Simulation summary

1. Cs₂NaYbCl₆ (Fm3̄m), Ca substituting for Na (Ca_Na), 1-in-4 replacement: r2SCAN DOS near EF (about ±0.4 eV) 0.369 states/eV per atom